| crystal | system | method | remark | result |
|---|---|---|---|---|
| bare Ru(0001) vs. methylated a-SiO2 as a SiOCH model (2.8 nm⁻² Si-CH3, 1.4 nm⁻² OH) | initial uptake of bis(ethylcyclopentadienyl)ruthenium after the inhibitor 1,2,4-triazole (100 Pa; a layer with a one-molecule gap in each cell wherever it stays), 10 Pa precursor partial pressure | transition-state theory on r2SCAN+rVV10 (no better than guessing on published processes) | this method missed its lab check on sticking probabilities; first steps on ideal surfaces, not a film's selectivity; one patch of a glass that a learned potential made; the limits are for a further step that takes 1 s or no time; the slab may have a lower form; this approach missed its lab check on selectivity; uptake on Ru(0001) may be too high; uptake on SiOCH may be too high | lower limit of log10 of the uptake rate on Ru(0001) over that on SiOCH (150 °C) 18.8; upper limit of log10 of the uptake rate on Ru(0001) over that on SiOCH (150 °C) 22.8 |
| bare amorphous InGaZnO4 | C atom (bonded to 3 H and C; C-C 1.53 Å; 0.3 Å below the adsorbate-free surface's top heavy atom) of intact adsorbed GaEt3, coverage 0.86 per nm² | PBEsol ΔSCF on r2SCAN+rVV10 geometries | not checked against measurements; one small patch, and a learned potential made the glass; partly dissociated, with a bond stretched by over 18%; at best metastable, as a reacted form is lower | core-level C 1s binding-energy shift (relative to C bonded to 3 H and C in gaseous GaEt3) -0.18 eV |
| CH3NCH2 on Si-precovered (8.8 nm⁻²), Si-terminated C54-TiSi2(111) | slab area 1.36 × 10⁻¹⁴ cm² per cell | optB88-vdW//rev-vdW-DF2 | the same calculation in rev-vdW-DF2 missed its lab check on clean surfaces | adsorption energy (negative if bound) -1.40 eV; change in adsorption energy from the clean surface (positive if weaker) 0.33 eV |
| Si–N bond cleavage in SiH2(NH2)–NHSiH3 (cluster model of H-rich nitride or polysilazane) by HF with H3O⁺ in aqueous solution | explicit solvation by 3 extra waters, 1 molar etchant in preassociated form, associative channel | B3LYP-D4/C-PCM | this method missed its lab check; probably overstates the barrier, as another protonated group would leave first; ωB97M-V's Si-N barriers are far below those from measured etch rates | Gibbs energy rise at 25 °C (between the two points that set ωB97M-V's barrier) 31.4 kJ/mol |
| Σ55 (756)[11-2] symmetric tilt grain boundary in fcc Ir | - | LAK + Landauer transport | the same calculation in r2SCAN missed its lab check | specific resistance 0.486 fΩ m²; mean electron reflection probability 47.8 %; Landauer conductance per area 0.9827 ×10¹⁵ S/m² |
| the aqueous oxidation of the Ge-H bond of GeH(GeH3)(OH)-H (a cluster model of germanium) by peracetic acid | 3 further explicit waters, etchant at 1 mol/L, one-step oxidation | ωB97M-V/C-PCM//B3LYP-D4 | this method missed its lab check; B3LYP-D4 and ωB97M-V disagree, so the saddle may be misplaced; probably too high, as this functional overestimates saddles with a long O-O bond; ωB97M-V's barriers for Ge and SiGe are far above those from measured etch rates | Gibbs energy barrier at 25 °C (largest rise from the reactants or any minimum reached first) 131.1 kJ/mol; log10 of the Eyring rate per bond in s⁻¹ (25 °C, 1 mol/L of etchant) -10.2 |
| the aqueous cleavage of the Sn-O bond of Sn(CH3)(OH)2-OSn(OH)2CH3 (a cluster model of a tin-oxo resist) by oxalic acid | 3 further explicit waters, etchant at 1 mol/L, a path on which the metal first binds the new group | ωB97M-V/SMD//B3LYP-D4 | this method missed its lab check; includes the metal's uptake of water; the metal may hold too few waters; forms with a further bridge, which can be much lower, were left out | electronic energy of the reactant complex relative to the separated reactants -91.7 kJ/mol; electronic energy of the first intermediate relative to the separated reactants (with the bond whole and a new group other than water on the metal) -106.5 kJ/mol; electronic energy of the second transition state relative to the separated reactants (Sn-O forms) -87.3 kJ/mol; electronic energy of the second intermediate relative to the separated reactants (with the bond whole and a new group other than water on the metal) -141.2 kJ/mol; electronic energy of the third transition state relative to the separated reactants (2 H transfers) -108.3 kJ/mol; electronic energy of the third intermediate relative to the separated reactants (with the bond whole and a new group other than water on the metal) -143.3 kJ/mol |
| clean 2×1 surface of pseudomorphic Si0.5Ge0.5(001) with the Si in-plane lattice parameter (in-plane strain −2.0%) | reaction B (adatom) + Si (top layer) → B (top layer) + Si (adatom) (an adatom's exchange into the top layer), slab model with a 2.36 nm² lateral cell | rev-vdW-DF2//r2SCAN+rVV10 | not checked against measurements; one random arrangement of the alloy | reaction energy -0.55 eV; reaction energy (to the product, at the best site found) -0.67 eV |